Task: estimate the PBEsol result for Sc6SnSi2Te3 (C2/m) (remark: doubtful: it relaxed to a cell whose proportions differ from the given one's by over 8%).
Answer: incompressibility 71 GPa